DFT results

Sr5CaSSe3Te2 (#8) by SevenNet-0 (machine-learned potential) => G_Hill 19.56 GPa, aggregate Young's modulus Y (VRH) 49.99 GPa, highest Gamma-point phonon wavenumber of the calculated cell 194.1 cm⁻¹, mixing energy relative to Ca6SSe3Te2 and Sr6SSe3Te2 in the C2/m structure 10.75 meV/atom, ν (Hill average) 0.278, polycrystalline P-wave velocity 3.848 km s⁻¹
triclinic CuWO4, Bi substituting for Cu, substituted fraction x = 1/4 by PBEsol+U (remark: not the ground state) => M_tot per cell 2 μ_B, maximum atom-resolved spin moment 0.518 μ_B
ordered Ga0.75Al0.25As (#38) by GGA-PBEsol => E_form -0.3 eV/atom
ordered WSi1.5Ge0.5 (#38) by r2SCAN meta-GGA => electronic density of states near the Fermi level (within about 0.2 eV) 0.084 states/eV per atom
CaPtAl (#57) by optB88-vdW => electronic density of states near the Fermi level (within about 0.4 eV) 0.449 states/eV per atom
Sc5Ir4Pd (P4/mmm), (110) surface, 8.9 Å film by optB86b-vdW (remark: doubtful) => electronic density of states near the Fermi level (within about 0.2 eV) 0.624 states/eV per atom
CaMgS2, thin (001)-oriented layer, ca. 8 Å thick, in the ordered crystal's own setting by r2SCAN meta-GGA => ionisation energy 5.3 eV
MnCo4 (#2) by GGA-PBEsol => calculated electronic band gap 0.0 eV
Pb2Cd2SnSe5 (R-3m) by HSE06 hybrid DFT => calculated minimum vertical band gap 0.929 eV
Co2PtCu4 (#1) by EAM (force field) => G_Hill 58.65 GPa, aggregate Young's modulus Y (VRH) 156.9 GPa, highest Gamma-point phonon wavenumber of the calculated cell 274.9 cm⁻¹, mixing energy relative to Pt3Cu4 and Co3Cu4 in the R3 structure -15.44 meV/atom, ν (Hill average) 0.338, polycrystalline P-wave velocity 4.543 km s⁻¹
TiPdIn (#194), (10-10)-oriented surface, 4.0-Å-thick slab by GGA-PBEsol => calculated electronic band gap 0.0 eV
Ca4In2O (I41/amd) by HSE06 hybrid DFT => electronic density of states near the Fermi level (within about 0.4 eV) 0.237 states/eV per atom